First-principles data

formula  space group  case  theory  remark  result
RuPtNiAl3  P4mm, No. 99  Pb dopant on a Pt site (Pb(Pt)), 1/4 substitution  hybrid DFT (HSE06)  -  N(E) within ~0.4 eV of E_F 0.278 states/eV per atom
Sn7Ge2Si5  Imm2, No. 44  -  DFT-LDA  -  N(E) within ~0.4 eV of E_F 0.124 states/eV per atom
Ti3AgCu4  Pmm2, No. 25  -  rev-vdW-DF2  -  N(E) within ~0.4 eV of E_F 0.819 states/eV per atom
Sc3NiZn2  C2/m, No. 12  Fe dopant on a Ni site (Fe(Ni)), 1/4 substitution  HISS  -  N(E) within ~0.4 eV of E_F 0.448 states/eV per atom
NbVW2  F-43m, No. 216  -  DFT (PBEsol)  -  N(E) within ~0.4 eV of E_F 0.830 states/eV per atom
gamma-CuTi-type TiAg  -  Sn dopant on a Ti site (Sn(Ti)), 1/16 substitution  vdW-DF-cx  -  N(E) within ~0.4 eV of E_F 0.598 states/eV per atom
Ca2GdYLi4Pb4  C2/m, No. 12  -  hybrid DFT (HSE06)  -  N(E) within ~0.4 eV of E_F 0.340 states/eV per atom; spin polarization near the Fermi level -3.51 %; maximum local spin moment 7.184 μ_B; ΔE_mix vs. P-3m1 CaYLi2Pb2 and P-3m1 CaGdLi2Pb2 -0.020 meV/atom
Pd4Cu3As  I4/mmm, No. 139  neutral As vacancy (V(As)), cell size N_atoms = 32  mBEEF  -  N(E) within ~0.4 eV of E_F 0.370 states/eV per atom
G-phase Ti6Ni7Al16  -  neutral Ni vacancy (V(Ni)) (site 1 of 2), cell size N_atoms = 29  DFT (PBEsol)  -  N(E) within ~0.4 eV of E_F 0.485 states/eV per atom
UWB4  Cmmm, No. 65  Hf dopant on a U site (Hf(U)), 1/4 substitution  DFT (PBEsol)  -  N(E) within ~0.4 eV of E_F 0.683 states/eV per atom
hcp Fe  P63/mmc  Ta substituting for Fe, 1 in 36  r2SCAN+rVV10  -  N(E) within ~0.4 eV of E_F 0.980 states/eV per atom; spin polarization near the Fermi level -68.35 %; net spin magnetic moment per cell 94.79 μ_B; maximum local spin moment 2.906 μ_B
Sr2Pd4ZnP3  C222, No. 21  Au dopant on a Pd site (Au(Pd)) (site 1 of 3), 1/12 substitution  DFT (PBEsol)  -  N(E) within ~0.4 eV of E_F 0.455 states/eV per atom
Au3Zn  R-3m, No. 166  Pt dopant on an Au site (Pt(Au)) (next to 9 Au and 3 Zn), doped with 16.7% platinum  r2SCAN+SOC  -  N(E) within ~0.4 eV of E_F 0.325 states/eV per atom
Y10Sn3Te3  P-62m  neutral Sn-on-Te antisite, 32-atom cell  DFT (PBEsol)  -  N(E) within ~0.4 eV of E_F 0.769 states/eV per atom
Nb2MoGa2  P4/mbm, No. 127  -  DFT (r2SCAN)  -  N(E) within ~0.4 eV of E_F 0.403 states/eV per atom
Y8C4Bi  C2/m, No. 12  neutral Y vacancy (V(Y)) (site 2 of 4), cell size N_atoms = 26  DFT-LDA  -  N(E) within ~0.4 eV of E_F 0.684 states/eV per atom
Nb12MoW3  I4/mmm  -  SOGGA  -  N(E) within ~0.4 eV of E_F 1.073 states/eV per atom; ΔE_mix vs. P4/mmm Nb3Mo and P4/mmm Nb3W -0.276 meV/atom
Hf2Ti2Al3  Cmmm, No. 65  Na dopant on a Hf site (Na(Hf)), 1/8 substitution  r2SCAN+D3(BJ)-ATM  -  N(E) within ~0.4 eV of E_F 0.634 states/eV per atom
Ta5WMo6  Immm, No. 71  neutral O interstitial defect (O(i)), cell size N_atoms = 24  vdW-DF-cx  -  N(E) within ~0.4 eV of E_F 0.554 states/eV per atom
D019 MoCo3  P63/mmc  Au substituting for Mo, 1 in 6  DFT-LDA  -  N(E) within ~0.4 eV of E_F 1.208 states/eV per atom; spin polarization near the Fermi level -12.07 %; net spin magnetic moment per cell 9.51 μ_B; maximum local spin moment 0.797 μ_B
C40 TiSi2  P6222, No. 180  Ta dopant on a Ti site (Ta(Ti)), doped with 16.7% tantalum  BEEF-vdW  -  N(E) within ~0.4 eV of E_F 0.374 states/eV per atom
Sr4MnSnO8  P4/mmm, No. 123  P dopant on an O site (P(O)) (next to 1 Sn), 1/16 substitution  DFT (PBEsol)  not the ground state; doubtful  N(E) within ~0.4 eV of E_F 0.312 states/eV per atom; spin polarization near the Fermi level 45.40 %
Sr2AgGeSi2  Fmmm, No. 69  C dopant on a Si site (C(Si)), 1/8 substitution  vdW-DF3-opt1  -  N(E) within ~0.4 eV of E_F 0.249 states/eV per atom
Mg2IrCuO6  R3, No. 146  neutral Cu vacancy (V(Cu)), cell size N_atoms = 40  DFT (PBEsol)  -  N(E) within ~0.4 eV of E_F 0.604 states/eV per atom